Calculated properties

Q: What does revM06 give for RbLiH2Br4 in I222?
A: The calculated band gap is 6.7 eV.

Q: What does hybrid DFT (HSE06) give for an ilmenite-type SnZnO$_{3}$(11$\bar{2}$0) slab (5.3 Å slab)?
A: The IP is 7.9 eV.